DFT results

At the PET-OMat-S (machine-learned potential) level, ZrSi (space group P63/mmc) (biaxial ε∥ = +1.6%, (0001) plane) shows a strain-induced change in total energy of 5.398 meV per atom and a mean in-plane stress (negative in compression) of 2.568 GPa.